DFT results

r²SCAN gives garnet-type Ca3In2Ge3O12 a theoretical band gap of 3.53 eV. r²SCANh predicts that Ag24 P1 S32 Sb7 (Cm, monoclinic) has a theoretical band gap of 1.33 eV. HSE predicts that Mg1 Se2 Tl2 (R-3m, rhombohedral) has a theoretical band gap of 0.55 eV. HSE gives O12 Sc1 Y7 (C2/c, monoclinic) a theoretical band gap of 5.54 eV. HSE gives F2 K9 O32 Si12 Y3 (P-1, triclinic) a theoretical band gap of 6.48 eV. HSE gives Ba7 Ir6 O19 (C2/m, monoclinic) a theoretical band gap of 1.09 eV. HSE predicts that AlTaO4 (C2/m) has a theoretical band gap of 5.78 eV. HSE gives α-CoV2O6 (C2/m, monoclinic) a theoretical band gap of 3.00 eV. DD-RSH-CAM with spin-orbit coupling predicts that Mg1 O5 Zn4 (Cmc21, orthorhombic) has a theoretical band gap of 4.57 eV. In the lab, Zn0.8Mg0.2O (alloy, wurtzite, P63mc) shows an optical gap of 3.75 eV (film, 300 K, nominal composition, Mg fraction 0.1725 by EDX, Tauc plot of absorption). HSE predicts that B1 Cu2 In1 Te4 (I-4, tetragonal) has a theoretical band gap of 1.56 eV. G0W0 with spin-orbit coupling gives ZnSiAsP (Cc) a theoretical band gap of 1.95 eV. HSE gives In2 S1 Se2 (I41md, tetragonal) a theoretical band gap of 2.33 eV.